compound  system  theory  result
gaseous Pt(CO)  name: carbonylplatinum  ωB97X-D3(BJ)  d(Pt–C) 1.783 Å
gas-phase protolysis Pt(MeCp)(CH3)3 + N2H4 → Pt(NH2NH)(MeCp)(CH3)2 + CH4  -  ωB97X-D3(BJ)  first reactant's reacting Pt–C bond length 2.05 Å; Pt–C Mayer bond order in the first reactant (reacting bond) 0.95; atomic charge of Pt in the first reactant from Hirshfeld population analysis 0.49 e; length of the hydrogen–nitrogen bond that reacts in the second reactant 1.02 Å; Mayer bond order in reactant 2 of the H–N bond involved in the reaction 0.99
ligand-exchange intermediate for Pt(CH2CHCH2)2(g) + SiH2Cl2(g) → Pt(CH2CHCH2)Cl(g) + SiH2ClCH2CHCH2(g)  singlet, containing the reactant's Pt–C bond and the product's Pt–Cl bond but no other reacting bond  ωB97X-D3(BJ)  Pt–C distance (bond broken in the reaction) 2.11 Å; Mayer bond index of the Pt-C bond that the reaction cleaves 1.14; Si–Cl distance (bond broken in the reaction) 3.25 Å; Mayer bond index of the Si-Cl bond that the reaction cleaves 0.05; d(Pt–Cl) for the bond formed by the reaction 2.36 Å; Pt-Cl MBO (bond formed on reaction) 0.77
the gas-phase protolysis Pt(MeCp)(CH3)3 + HI → Pt(CH3)3I + MeCpH  MeCpH: 1-methylcyclopentadiene  ωB97X-D3(BJ)  first reactant's reacting Pt–C bond length 2.31 Å; Pt–C Mayer bond order in the first reactant (reacting bond) 1.36; atomic charge of Pt in the first reactant from Hirshfeld population analysis 0.49 e; length of the hydrogen–iodine bond that reacts in the second reactant 1.61 Å; Mayer bond order in reactant 2 of the H–I bond involved in the reaction 0.99
gaseous Pt(CO)2⁻  doublet, anion of: dicarbonylplatinum  ωB97X-D3(BJ)  distance from central Pt to ligand C 1.885 Å; carbon–platinum–carbon angle 180 deg
gas-phase ligand exchange Pt(acac)2 + Al(CH3)3 → Pt(acac)(CH3) + Al(acac)(CH3)2  acac: acetylacetonate  ωB97X-D3(BJ)  newly formed Pt–C bond distance in product 1 2.01 Å; Pt–C Mayer bond order in the first product (new bond) 1.01; partial atomic charge (Hirshfeld) on Pt in product 1 0.35 e; Al-O distance (new bond, second product) 1.85 Å; Al–O Mayer bond order in the second product (new bond) 1.34; q_Hirshfeld(Al) in product 2 0.50 e
gas-phase protolysis Pt(MeCp)(CH3)3 + HI → Pt(MeCp)(CH3)2I + CH4  -  ωB97X-D3(BJ)  first reactant's reacting Pt–C bond length 2.05 Å; Pt–C Mayer bond order in the first reactant (reacting bond) 0.95; atomic charge of Pt in the first reactant from Hirshfeld population analysis 0.49 e; length of the hydrogen–iodine bond that reacts in the second reactant 1.61 Å; Mayer bond order in reactant 2 of the H–I bond involved in the reaction 0.99
transition structure for gas-phase silyl-group transfer between Pt(CH3)2(CO)2 and SiH4 to form Pt(SiH3)(CH3)(CO)2 and CH4  step 2 of the 2-step path with 2S+1 = 1  ωB97X-D3(BJ)  Pt–C distance (bond broken in the reaction) 2.27 Å; Mayer bond index of the Pt-C bond that the reaction cleaves 0.44; H–Si distance (bond broken in the reaction) 3.21 Å; Mayer bond index of the H-Si bond that the reaction cleaves 0.00; d(Pt–Si) for the bond formed by the reaction 2.39 Å; Pt-Si MBO (bond formed on reaction) 0.73
gaseous Pt(CO)3(PMe3)  -  PBE0-D3(BJ)  Pt-L bond length (L bound through C) 1.926 Å; Pt-L bond length (L bound through P) 2.344 Å; IAO atomic charge at the Pt center 0.71 e; Bader charge of the central Pt atom 0.12 e
transition state of the gas-phase silylation Pt(CH3)2(cod) + Si2H6 → Pt(SiH3)(CH3)(cod) + SiH3CH3  singlet path, step 2 of 2; cod: 1,5-cyclooctadiene  ωB97X-D3(BJ)  Pt–C distance (bond broken in the reaction) 2.33 Å; Mayer bond index of the Pt-C bond that the reaction cleaves 0.38; d(Si–Si) of the breaking bond 3.68 Å; Mayer bond index of the scissile Si–Si bond 0.02; d(Pt–Si) for the bond formed by the reaction 2.33 Å; Pt-Si MBO (bond formed on reaction) 0.96
gaseous PtMe2  name: dimethylplatinum  ωB97X-D3(BJ)  distance from central Pt to ligand C 1.971 Å; carbon–platinum–carbon angle 102 deg
an intermediate of the gas-phase ligand exchange Pt(CH3)2(cod) + AlH3 → PtH(CH3)(cod) + AlH2(CH3)  singlet, with both the old and the new bonds; cod: 1,5-cyclooctadiene  ωB97X-D3(BJ)  Pt–C distance (bond broken in the reaction) 2.45 Å; Mayer bond index of the Pt-C bond that the reaction cleaves 0.38; Al–H distance (bond broken in the reaction) 1.80 Å; Mayer bond index of the Al-H bond that the reaction cleaves 0.42; d(Pt–H) for the bond formed by the reaction 1.72 Å; Pt-H MBO (bond formed on reaction) 0.46
gaseous Pt(CO)2(PH3)  name: dicarbonyl(phosphine)platinum  ωB97X-D3(BJ)  distance from central Pt to ligand C 1.926 Å; d(Pt–P) 2.303 Å; carbon–platinum–carbon angle 129 deg; minimum bond angle θ(C–Pt–P) 115 deg; widest angle at platinum between Pt–C and Pt–P bonds 116 deg
product complex of the gas-phase protolysis Pt(MeCp)(CH3)3 + HI → Pt(CH3)3I + MeCpH  singlet; MeCpH: 1-methylcyclopentadiene  ωB97X-D3(BJ)  Pt–C distance (bond broken in the reaction) 2.49 Å; Mayer bond index of the Pt-C bond that the reaction cleaves 0.48; H–I distance (bond broken in the reaction) 5.35 Å; Mayer bond index of the H-I bond that the reaction cleaves 0.00; d(Pt–I) for the bond formed by the reaction 2.67 Å; Pt-I MBO (bond formed on reaction) 0.70
product complex of the gas-phase protolysis Pt(MeCp)(CH3)3 + CH3OH → Pt(CH3O)(CH3)3 + MeCpH  singlet; MeCpH: 1-methylcyclopentadiene  ωB97X-D3(BJ)  Pt–C distance (bond broken in the reaction) 2.45 Å; Mayer bond index of the Pt-C bond that the reaction cleaves 0.50; H–O distance (bond broken in the reaction) 4.55 Å; Mayer bond index of the H-O bond that the reaction cleaves 0.00; d(Pt–O) for the bond formed by the reaction 2.01 Å; Pt-O MBO (bond formed on reaction) 0.63
the gas-phase ligand exchange PtCl2(CO)2 + Al(CH3)3 → Pt(CH3)Cl(CO)2 + Al(CH3)2Cl  -  ωB97X-D3(BJ)  newly formed Pt–C bond distance in product 1 2.07 Å; Pt–C Mayer bond order in the first product (new bond) 0.87; partial atomic charge (Hirshfeld) on Pt in product 1 0.30 e; Al-Cl distance (new bond, second product) 2.11 Å; Al–Cl Mayer bond order in the second product (new bond) 1.14; q_Hirshfeld(Al) in product 2 0.58 e
gaseous Pt(CO)3(PF3)  -  PBE0-D3(BJ)  Pt-L bond length (L bound through C) 1.949 Å; Pt-L bond length (L bound through P) 2.232 Å; IAO atomic charge at the Pt center 0.69 e; Bader charge of the central Pt atom 0.13 e
gas-phase ligand exchange Pt(CH3)3Cp + AlH3 → PtH(CH3)3 + AlH2Cp  -  ωB97X-D3(BJ)  first reactant's reacting Pt–C bond length 2.32 Å; Pt–C Mayer bond order in the first reactant (reacting bond) 1.37; atomic charge of Pt in the first reactant from Hirshfeld population analysis 0.49 e; length of the aluminum–hydrogen bond that reacts in the second reactant 1.59 Å; Mayer bond order in reactant 2 of the Al–H bond involved in the reaction 0.95; charge on the aluminum centre in the second reactant by Hirshfeld partitioning 0.49 e
product complex of the gas-phase ligand exchange Pt(MeCp)(CH3)3 + AlH(CH3)2 → PtH(MeCp)(CH3)2 + Al(CH3)3  spin multiplicity 1  ωB97X-D3(BJ)  Pt–C distance (bond broken in the reaction) 3.80 Å; Mayer bond index of the Pt-C bond that the reaction cleaves 0.00; Al–H distance (bond broken in the reaction) 2.03 Å; Mayer bond index of the Al-H bond that the reaction cleaves 0.17; d(Pt–H) for the bond formed by the reaction 1.56 Å; Pt-H MBO (bond formed on reaction) 0.69
gaseous PtMe2⁺  doublet, cation of: dimethylplatinum  ωB97X-D3(BJ)  distance from central Pt to ligand C 1.997 Å; carbon–platinum–carbon angle 102 deg
gaseous Pt(CO)3  name: tricarbonylplatinum  ωB97X-D3(BJ)  distance from central Pt to ligand C 1.947 Å; carbon–platinum–carbon angle 120 deg
intermediate of the gas-phase silylation Pt(MeCp)(CH3)3 + SiH2Cl2 → Pt(SiHCl2)(MeCp)(CH3)2 + CH4  singlet, containing the reactant's Pt–C bond and the product's Pt–Si bond but no other reacting bond  ωB97X-D3(BJ)  Pt–C distance (bond broken in the reaction) 2.09 Å; Mayer bond index of the Pt-C bond that the reaction cleaves 0.94; H–Si distance (bond broken in the reaction) 2.29 Å; Mayer bond index of the H-Si bond that the reaction cleaves 0.10; d(Pt–Si) for the bond formed by the reaction 2.38 Å; Pt-Si MBO (bond formed on reaction) 0.60
gaseous PtCl2(CO)2  -  PBE0-D3(BJ)  bond length between the central Pt atom and the ligand C atom 1.88 Å; bond length between the central Pt atom and the ligand Cl atom 2.279 Å; IAO atomic charge at the Pt center 0.80 e; Bader charge on the central Pt 0.75 e
transition state of the gas-phase ligand exchange Pt(CH3)2(cod) + Si2H6 → PtH(CH3)(cod) + CH3SiH2SiH3  singlet path, step 1 of 2; cod: 1,5-cyclooctadiene  ωB97X-D3(BJ)  Pt–C distance (bond broken in the reaction) 2.15 Å; Mayer bond index of the Pt-C bond that the reaction cleaves 0.89; Si–H distance (bond broken in the reaction) 1.58 Å; Mayer bond index of the Si-H bond that the reaction cleaves 0.72; d(Pt–H) for the bond formed by the reaction 1.81 Å; Pt-H MBO (bond formed on reaction) 0.22
gaseous Pt(CO)2(NH3)  name: amminedicarbonylplatinum  ωB97X-D3(BJ)  distance from central Pt to ligand C 1.893 Å; d(Pt–N) 2.325 Å; carbon–platinum–carbon angle 129 deg; minimum bond angle θ(C–Pt–N) 114 deg; widest angle at platinum between Pt–C and Pt–N bonds 116 deg
gaseous PtMe2(PMe3)2  -  PBE0-D3(BJ)  Pt-L bond length (L bound through C) 2.095 Å; Pt-L bond length (L bound through P) 2.267 Å; IAO atomic charge at the Pt center 0.33 e; Bader charge of the central Pt atom 0.01 e